Task: estimate the r2SCAN+rVV10 shifted to the HSE06 gap result for C5H5BF4KNO (space group Pbcm, No. 57).
Answer: direct absorption edge (α = 1 μm⁻¹) 5.04 eV, calculated onset–gap separation (E_onset − E_gap) 0.06 eV, direct absorption edge (α = 10 μm⁻¹) 5.12 eV, direct absorption coefficient at 589 nm 0.00 per μm and limiting efficiency of a 0.5-micrometre-thick solar cell based on the direct absorption spectrum 0.0 %

Task: estimate the r2SCAN result for Ti2MnPt9 (space group P4/mmm, No. 123).
Answer: n(Ti 3d) per atom summed over filled states 2.7, DOS-weighted average of E − E_F over occupied Ti 3d states -3.09 eV, n(Mn 3d) per atom summed over filled states 5.4, DOS-weighted average of E − E_F over occupied Mn 3d states -2.86 eV, n(Pt 5d) per atom summed over filled states 8.9 and DOS-weighted average of E − E_F over occupied Pt 5d states -3.72 eV

Task: estimate the r2SCAN result for CoRuS4 (space group P21/c).
Answer: formation enthalpy -0.55 eV atom⁻¹

Q: What does r2SCAN+rVV10 give for C4H16Ga2MnN4S4 (space group C2/c)?
A: The energy above the hull (EAH) is 69 meV atom⁻¹, the cohesive energy per atom is 3.92 eV atom⁻¹ and the crystal density is 2.26 g/cm³.